First-principles data

| crystal | case | theory | remark | result |
|---|---|---|---|---|
| single germanium vacancy near the boundary between SiO2 and (110) Si0.75Ge0.25 pseudomorphically strained to silicon | 2.8 Å from interface 1 on the Si0.75Ge0.25 side, site with 4 Si neighbors | TASK | one site in one model; a metastable level in HSE06; the defect moves or rebonds away from this site; a nearby site is lower; a lower state of another sort isn't counted; its rebonding leaves an atom further out short of a bond; not converged with the cell's size; the same calculation in HSE06 missed its lab check | transition level above valence band of Si0.75Ge0.25 (-2/-3) 0.67 eV |
| S on Si's site near the interface of pseudomorphic Si0.75Ge0.25 on Si(001) | 3.3 Å into the Si0.75Ge0.25 from interface 1 | r2SCAN | one site in one model; the same calculation in HSE06 missed its lab check | transition level above valence band of Si0.75Ge0.25 (+1/0) 0.42 eV |
| interstitially incorporated O close to where the HfO2/SiO2 stack meets a strained Si0.75Ge0.25(001) layer pseudomorphic to Si | 0.0 Å into the Si0.75Ge0.25 from interface 1, the upper (001) face of Si0.75Ge0.25 against SiO2, bonded to 2 Si at charge 0, bonded to 2 Si at charge -2 | HSE06 | one site in one model; one charge is only metastable; its rebonding leaves an atom further out short of a bond; the defect moves or rebonds away from this site; not converged with the cell's size; this method missed its lab check | transition level above valence band of Si0.75Ge0.25 (0/-1) 3.01 eV; transition level below conduction band of Si0.75Ge0.25 (0/-1) -2.10 eV; transition level above valence band of amorphous SiO2 (0/-1) 7.23 eV; transition level below conduction band of amorphous SiO2 (0/-1) 0.24 eV; transition level above valence band of amorphous HfO2 (0/-1) 6.47 eV; transition level below conduction band of amorphous HfO2 (0/-1) -0.91 eV |